{"compound": "amorphous In-Ga-Zn-O (In:Ga:Zn = 2:3:1)", "system": "In atom (neighbours O at 2.06, 2.07, 2.07, 2.09 and 2.43 Å; nearest metal Ga at 2.94 Å; 2.76 Å from the defect) at interstitial H (charge +1; as a hydroxyl; nearest metals In at 2.5 Å, In at 2.6 Å, In at 2.8 Å, In at 2.9 Å and Ga at 3.1 Å)", "method": "r2SCAN ΔSCF", "remark": "not checked against measurements; a learned potential made the glass; without the cell's charged background, about 0.2 eV higher per unit of positive charge", "indium 3d core-level binding energy minus its mean value in the film without defects [eV]": 0.15}
{"compound": "amorphous In-Ga-Zn oxide (In:Ga:Zn = 10:1:1)", "system": "In atom (neighbours O at 1.99, 2.05, 2.06 and 2.07 Å; nearest metal Zn at 3.15 Å; 2.17 Å from the defect) at an O vacancy (charge +2; the missing O was bonded to 4 In; nearest metals In at 2.0 Å, In at 2.2 Å, In at 2.3 Å, In at 2.3 Å and Ga at 3.4 Å)", "method": "HSE06 ΔSCF on r2SCAN geometries", "remark": "not checked against measurements; a learned potential made the glass; without the cell's charged background, about 0.2 eV higher per unit of positive charge", "indium 3d core-level binding energy minus its mean value in the film without defects [eV]": 0.13}
{"compound": "amorphous In-Ga-Zn oxide (In:Ga:Zn = 5:1:6)", "system": "In atom (neighbours O at 2.03, 2.12, 2.12, 2.25, 2.35 and 2.52 Å; nearest metal In at 3.09 Å), defect-free, quenched sample 7", "method": "HSE06 ΔSCF on r2SCAN geometries", "remark": "not checked against measurements; a learned potential made the glass", "indium 3d core-level binding energy minus its mean value in the film without defects [eV]": 0.14}
{"compound": "amorphous indium zinc oxide with an atomic In:Zn ratio of 1:2", "system": "In atom (with a share of the trapped electrons; neighbours O at 2.10, 2.15 and 2.34 Å; nearest metal In at 2.91 Å; 3.73 Å from the defect) at interstitial H (charge -1; as a hydroxyl; nearest metals Zn at 2.4 Å, In at 2.5 Å, Zn at 2.6 Å, In at 2.7 Å and Zn at 2.7 Å)", "method": "r2SCAN ΔSCF", "remark": "not checked against measurements; a learned potential made the glass; it may ionize in a larger cell; metals trap two of the electrons, and in HSE06 such forms are almost never as stable as charge +1; without the cell's charged background, about 0.2 eV higher per unit of positive charge", "indium 3d core-level binding energy minus its mean value in the film without defects [eV]": -0.26}
{"compound": "CuAu-I ordered In0.5Ga0.5As", "space_group": "P-4m2", "system": "Ru_Ga center, In and Ga in alternate (001) planes (the real alloy is mostly random), charge +1, atom: In with 4 As at 2.62 to 2.67 Å, 4.2 Å from the defect", "method": "PBEsol ΔSCF on r2SCAN geometries", "remark": "such values missed their lab check, which had only other elements; one k-point can split like atoms by about 0.3 eV", "In 3d core-level shift relative to the perfect crystal [eV]": 0.10}
{"compound": "amorphous In-Ga-Zn-O (In:Ga:Zn = 1:4:1)", "system": "In atom (neighbours O at 2.01, 2.05, 2.09, 2.18 and 2.37 Å; nearest metal Ga at 3.20 Å; 2.63 Å from the defect) at interstitial H (charge +1; as a hydroxyl; nearest metals Ga at 2.4 Å, Zn at 2.5 Å, In at 2.6 Å, In at 2.8 Å and Zn at 3.4 Å)", "method": "HSE06 ΔSCF on r2SCAN geometries", "remark": "not checked against measurements; a learned potential made the glass; without the cell's charged background, about 0.2 eV higher per unit of positive charge", "indium 3d core-level binding energy minus its mean value in the film without defects [eV]": 0.15}
{"compound": "amorphous indium zinc oxide with an atomic In:Zn ratio of 2:1", "system": "In atom (with a share of the trapped electrons; neighbours O at 2.12, 2.19, 2.19, 2.32 and 2.34 Å; nearest metal In at 2.87 Å; 2.07 Å from the defect) at an O vacancy holding one H (charge -1; as H on metal; the missing O was bonded to 3 In; nearest metals In at 1.8 Å, In at 2.1 Å, In at 2.7 Å, In at 3.5 Å and In at 3.6 Å)", "method": "LAK ΔSCF on r2SCAN geometries", "remark": "not checked against measurements; a learned potential made the glass; it may ionize in a larger cell; metals trap two of the electrons, and in HSE06 such forms are almost never as stable as charge +1; without the cell's charged background, about 0.2 eV higher per unit of positive charge", "indium 3d core-level binding energy minus its mean value in the film without defects [eV]": -0.78}
{"compound": "amorphous In-Zn oxide (In:Zn = 1:3)", "system": "In atom (neighbours O at 2.01, 2.02, 2.09 and 2.16 Å; nearest metal Zn at 2.98 Å; 2.45 Å from the defect) at an O vacancy (charge +2; the missing O was bonded to 2 In and 2 Zn; nearest metals In at 2.4 Å, In at 2.5 Å, Zn at 2.5 Å, Zn at 2.9 Å and Zn at 2.9 Å)", "method": "HSE06 ΔSCF on r2SCAN geometries", "remark": "not checked against measurements; a learned potential made the glass; without the cell's charged background, about 0.2 eV higher per unit of positive charge", "indium 3d core-level binding energy minus its mean value in the film without defects [eV]": 0.17}
{"compound": "amorphous indium gallium oxide with an atomic In:Ga ratio of 3:1", "system": "In atom (with a share of the trapped electrons; neighbours O at 2.23, 2.27, 2.32, 2.35 and 2.39 Å; nearest metal In at 2.86 Å; 1.78 Å from the defect) at an O vacancy with one H 3.2 Å away (charge -1; as H on metal; the missing O was bonded to 4 In; the metals nearest to the vacant site are In at 1.8 Å, In at 1.8 Å, In at 2.4 Å, In at 3.8 Å and In at 3.8 Å)", "method": "HSE06 ΔSCF on r2SCAN geometries", "remark": "not checked against measurements; a learned potential made the glass; metals trap two of the electrons, and in HSE06 such forms are almost never as stable as charge +1; without the cell's charged background, about 0.2 eV higher per unit of positive charge", "indium 3d core-level binding energy minus its mean value in the film without defects [eV]": -0.26}
{"compound": "amorphous indium gallium oxide with an atomic In:Ga ratio of 2:1", "system": "metal atom (of those within 4 Å) whose 1s level changes most at an O vacancy (charge +2)", "method": "r2SCAN ΔSCF", "remark": "not checked against measurements; a learned potential made the glass; without the cell's charged background, about 0.2 eV higher per unit of positive charge; some sites include a lasting rearrangement of the glass", "site-averaged In 3d CLS (21 In sites, site BE minus mean In BE in the defect-free film) [eV]": 0.26, "minimum In 3d core-level binding-energy shift over 21 In sites (relative to the In mean in the defect-free film) [eV]": -0.62, "XPS binding-energy shift of In 3d from the indium average in the defect-free film (highest value among 21 sites where the probed atom is In) [eV]": 0.74, "In 3d ⟨ΔEb⟩ over the 4 sites with bonds to 4 O (zero at the mean In binding energy of the film without defects) [eV]": 0.56, "In 3d ⟨ΔEb⟩ over the 12 sites with bonds to 5 O (zero at the mean In binding energy of the film without defects) [eV]": 0.33, "In 3d ⟨ΔEb⟩ over the 5 sites with bonds to 6 O (zero at the mean In binding energy of the film without defects) [eV]": -0.15}
{"compound": "amorphous In-Ga-Zn oxide (In:Ga:Zn = 3:2:1)", "system": "In atom (with a share of the trapped electrons; neighbours O at 2.15, 2.31, 2.32, 2.51, 2.55 and 2.65 Å; nearest metal In at 2.95 Å; 2.65 Å from the defect) at interstitial H (charge -1; as a hydroxyl; nearest metals Ga at 2.4 Å, Ga at 2.5 Å, Zn at 2.5 Å, In at 2.7 Å and In at 2.7 Å)", "method": "r2SCAN ΔSCF", "remark": "not checked against measurements; a learned potential made the glass; it may ionize in a larger cell; metals trap two of the electrons, and in HSE06 such forms are almost never as stable as charge +1; without the cell's charged background, about 0.2 eV higher per unit of positive charge", "indium 3d core-level binding energy minus its mean value in the film without defects [eV]": -0.46}
{"compound": "amorphous indium zinc oxide with an atomic In:Zn ratio of 1:1", "system": "In atom (with a share of the trapped electrons; neighbours O at 2.11, 2.22, 2.27 and 2.34 Å; nearest metal Zn at 2.57 Å; 1.97 Å from the defect) at an O vacancy with one H 2.0 Å away (charge -1; as H on metal; the missing O was bonded to 3 In and 1 Zn; the metals nearest to the vacant site are Zn at 1.5 Å, In at 2.0 Å, In at 2.3 Å, In at 2.8 Å and In at 3.0 Å)", "method": "LAK ΔSCF on r2SCAN geometries", "remark": "not checked against measurements; a learned potential made the glass; it may ionize in a larger cell; metals trap two of the electrons, and in HSE06 such forms are almost never as stable as charge +1; without the cell's charged background, about 0.2 eV higher per unit of positive charge", "indium 3d core-level binding energy minus its mean value in the film without defects [eV]": -0.48}
{"compound": "wurtzite GaN", "space_group": "P63mc", "system": "In on Ga's site next to Zn on Ga's site, charge -1, atom: In with 4 N at 2.08 to 2.12 Å, part of the defect", "method": "PBEsol ΔSCF on r2SCAN geometries", "remark": "such values missed their lab check, which had only other elements", "In 3d binding energy minus that of indium substituting for gallium in charge state 0 [eV]": -0.47}
{"compound": "amorphous In-Ga-Zn-O (In:Ga:Zn = 2:1:2)", "system": "In atom (neighbours O at 2.11, 2.13, 2.18, 2.20 and 2.24 Å; H at 1.90 Å; nearest metal Zn at 2.84 Å; 1.9 Å from the defect) at two interstitial H from a split H2 (charge 0; as one H on metal and a hydroxyl; the metals nearest to either H are In at 1.9 Å, Zn at 2.4 Å, Zn at 2.4 Å, Zn at 2.5 Å and Zn at 2.5 Å)", "method": "r2SCAN ΔSCF", "remark": "not checked against measurements; a learned potential made the glass", "indium 3d core-level binding energy minus its mean value in the film without defects [eV]": -0.42}
{"compound": "a-HfO2/a-InGa3Zn2O8 stack", "system": "In atom (bonded to 6 O at 2.05 to 2.35 Å; 3.6 Å from the defect's centre; 2.4 Å into the amorphous InGa3Zn2O8 from the interface) at an O vacancy with added 2 H (charge +4; 1.0 Å into the amorphous HfO2 from the interface) in a stack", "method": "PBEsol ΔSCF on HSE06 geometries", "remark": "atoms' shifts narrowly missed their lab check; one small model of the interface; includes a wider rearrangement of the stack; the passivant doesn't stay bonded at the defect", "indium 3d binding energy minus its average over the interior of the amorphous InGa3Zn2O8 lacking the defect [eV]": 0.47, "In 3d binding energy shift due to initial-state effects, relative to the line averaged over the interior of the amorphous InGa3Zn2O8 before the defect is introduced [eV]": 0.51, "screening contribution to the In 3d binding-energy shift with respect to the average inside the a-InGa3Zn2O8 without the defect [eV]": -0.04}
{"compound": "amorphous InGaZnO4", "system": "metal atom (of those within 4 Å) whose 1s level changes most at interstitial H (charge +1)", "method": "LAK ΔSCF on r2SCAN geometries", "remark": "not checked against measurements; a learned potential made the glass; without the cell's charged background, about 0.2 eV higher per unit of positive charge; some sites include a lasting rearrangement of the glass", "minimum In 3d core-level binding-energy shift over 13 In sites (relative to the In mean in the defect-free film) [eV]": -0.63, "XPS binding-energy shift of In 3d from the indium average in the defect-free film (highest value among 13 sites where the probed atom is In) [eV]": 0.63, "In 3d ⟨ΔEb⟩ over the 6 sites with bonds to 6 O (zero at the mean In binding energy of the film without defects) [eV]": -0.11}
{"compound": "amorphous In-Zn oxide (In:Zn = 1:5)", "system": "In atom (with a share of the trapped electrons; neighbours O at 2.13, 2.14 and 2.15 Å; nearest metal Zn at 2.50 Å; 3.14 Å from the defect) at interstitial H (charge -1; as a hydroxyl; nearest metals Zn at 2.5 Å, Zn at 2.6 Å, Zn at 2.6 Å, Zn at 2.7 Å and In at 2.7 Å)", "method": "r2SCAN ΔSCF", "remark": "not checked against measurements; a learned potential made the glass; it may ionize in a larger cell; metals trap two of the electrons, and in HSE06 such forms are almost never as stable as charge +1; includes a lasting rearrangement of the glass; without the cell's charged background, about 0.2 eV higher per unit of positive charge", "indium 3d core-level binding energy minus its mean value in the film without defects [eV]": -0.43}
{"compound": "InP", "system": "V_P-Be_In, charge +2, atom: In with 3 P at 2.49 to 2.50 Å, 3.1 Å from the defect", "method": "PBEsol ΔSCF on r2SCAN geometries", "remark": "such values missed their lab check, which had only other elements; one k-point can split like atoms by about 0.3 eV", "In 3d core-level shift relative to the perfect crystal [eV]": 0.93}
{"compound": "amorphous In-Ga-Zn-O (In:Ga:Zn = 3:1:1)", "system": "In atom (neighbours O at 2.10, 2.11, 2.14 and 2.20 Å; H at 1.83 Å; nearest metal In at 3.18 Å; 1.83 Å from the defect) at an O vacancy holding one H (charge +1; as H on metal; the missing O was bonded to 3 In and 1 Zn; nearest metals In at 2.1 Å, In at 2.2 Å, Zn at 2.2 Å, In at 2.4 Å and Ga at 2.9 Å)", "method": "HSE06 ΔSCF on r2SCAN geometries", "remark": "not checked against measurements; a learned potential made the glass; without the cell's charged background, about 0.2 eV higher per unit of positive charge", "indium 3d core-level binding energy minus its mean value in the film without defects [eV]": 0.16}
{"compound": "amorphous In-Ga-Zn oxide (In:Ga:Zn = 1:3:2)", "system": "In atom (with a share of the trapped electrons; neighbours O at 2.20, 2.23, 2.25 and 2.27 Å; nearest metal Ga at 2.69 Å; 4.38 Å from the defect) at interstitial H (charge -1; as a hydroxyl; nearest metals Ga at 2.4 Å, Ga at 2.7 Å, Ga at 2.7 Å, Zn at 2.7 Å and Zn at 2.7 Å)", "method": "LAK ΔSCF on r2SCAN geometries", "remark": "not checked against measurements; a learned potential made the glass; metals trap two of the electrons, and in HSE06 such forms are almost never as stable as charge +1; includes a lasting rearrangement of the glass; without the cell's charged background, about 0.2 eV higher per unit of positive charge", "indium 3d core-level binding energy minus its mean value in the film without defects [eV]": 0.02}
{"compound": "a-Al2O3/a-In3GaZn2O8 stack", "system": "In atom (bonded to 4 O at 2.06 to 2.35 Å and 1 C at 2.17 Å; bonded to the added C; 0.8 Å into the amorphous In3GaZn2O8 from the interface) at C on O's site with added H (charge +5; 0.7 Å into the amorphous In3GaZn2O8 from the interface) in a stack", "method": "HSE06 ΔSCF", "remark": "atoms' shifts narrowly missed their lab check; one small model of the interface; includes a wider rearrangement of the stack; an unsure alignment; atoms move off their sites", "indium 3d binding energy minus its average over the interior of the amorphous In3GaZn2O8 lacking the defect [eV]": 0.80}
{"compound": "amorphous In-Zn oxide (In:Zn = 5:1)", "system": "In atom (with a share of the trapped electrons; neighbours O at 2.13, 2.14 and 2.15 Å; nearest metal Zn at 2.65 Å; 4.02 Å from the defect) at interstitial H (charge -1; as a hydroxyl; nearest metals In at 2.5 Å, In at 2.6 Å, In at 2.6 Å, In at 2.8 Å and In at 2.9 Å)", "method": "LAK ΔSCF on r2SCAN geometries", "remark": "not checked against measurements; a learned potential made the glass; it may ionize in a larger cell; metals trap two of the electrons, and in HSE06 such forms are almost never as stable as charge +1; without the cell's charged background, about 0.2 eV higher per unit of positive charge", "indium 3d core-level binding energy minus its mean value in the film without defects [eV]": -0.74}
{"compound": "amorphous In-Ga-Zn-O (In:Ga:Zn = 1:2:1)", "system": "In atom (with a share of the trapped electrons; neighbours O at 2.13, 2.19 and 2.25 Å; nearest metal Ga at 2.88 Å; 2.83 Å from the defect) at interstitial H (charge -1; as a hydroxyl; nearest metals Ga at 2.4 Å, Ga at 2.4 Å, In at 2.8 Å, Ga at 2.9 Å and Ga at 3.0 Å)", "method": "r2SCAN ΔSCF", "remark": "not checked against measurements; a learned potential made the glass; it may ionize in a larger cell; metals trap two of the electrons, and in HSE06 such forms are almost never as stable as charge +1; includes a lasting rearrangement of the glass; without the cell's charged background, about 0.2 eV higher per unit of positive charge", "indium 3d core-level binding energy minus its mean value in the film without defects [eV]": -0.90}
{"compound": "amorphous indium gallium oxide with an atomic In:Ga ratio of 1:5", "system": "In atom (with a share of the trapped electrons; neighbours O at 2.12, 2.14, 2.17 and 2.29 Å; nearest metal Ga at 2.66 Å; 1.8 Å from the defect) at an O vacancy (charge 0; the missing O was bonded to 1 In and 2 Ga; nearest metals Ga at 1.5 Å, In at 1.8 Å, Ga at 2.3 Å, Ga at 3.2 Å and Ga at 3.4 Å)", "method": "LAK ΔSCF on r2SCAN geometries", "remark": "not checked against measurements; a learned potential made the glass", "indium 3d core-level binding energy minus its mean value in the film without defects [eV]": -0.21}